{"compound": "reaction of HF with SiF₃–OGe(OH)₃ (model compound for oxidized SiGe) that cleaves the Si–O linkage in aqueous solution", "system": "1 M etchant, 3 more waters treated explicitly, associative channel", "method": "ωB97M-V/C-PCM//B3LYP-D4", "remark": "this method missed its lab check", "ΔG(separated reactants → reactant complex) at 25 °C [kJ mol⁻¹]": 19.2, "relative Gibbs energy of TS1 (Si-F formation, 25 °C, separated reactants taken as zero) [kJ mol⁻¹]": 42.5, "free energy of intermediate 1 (adduct) at 25 °C with respect to the separated reactants [kJ mol⁻¹]": 2.0, "ΔG_TS2 (Si-O bond forming + H transfer, T = 25 °C, relative to the free reactants) [kJ mol⁻¹]": 22.5, "relative free energy at 25 °C of the adduct formed as the second intermediate, with the sum of the isolated reactants set to zero [kJ mol⁻¹]": 9.9, "relative Gibbs energy of the third transition state (hydrogen transfer, 25 °C, separated reactants = 0) [kJ mol⁻¹]": 8.9}